Simulation summary

| Crystal | Space group | Functional | Result |
|---|---|---|---|
| CoFeS$_{8}$Ti$_{4}$ | P-1, triclinic | DFT-r2SCAN | logarithmic volume derivative of the magnetic moment 2.27; bulk modulus (K) 74.5 GPa |
| AuBa$_{2}$Ga$_{3}$Ge$_{4}$ | P-4m2, tetragonal | DFT-r2SCAN | 5p orbital population per Ba atom (occupied states) 5.9; E$_{F}$-referenced center of mass of the occupied Ba 5p partial DOS -13.88 eV; 5d orbital population per Au atom (occupied states) 9.7; E$_{F}$-referenced center of mass of the occupied Au 5d partial DOS -4.76 eV; 4s orbital population per Ga atom (occupied states) 1.2; E$_{F}$-referenced center of mass of the occupied Ga 4s partial DOS -6.68 eV |
| Sc2AlGe2 | Immm | DFT-r2SCAN | ρλ product along the least favorable axis 22.1 ×10⁻¹⁶ Ω m² |
| Pd3S | Cmcm | DFT-r2SCAN | average Bader volume of Pd 16.1 Å³; average Bader volume of S 14.7 Å³ |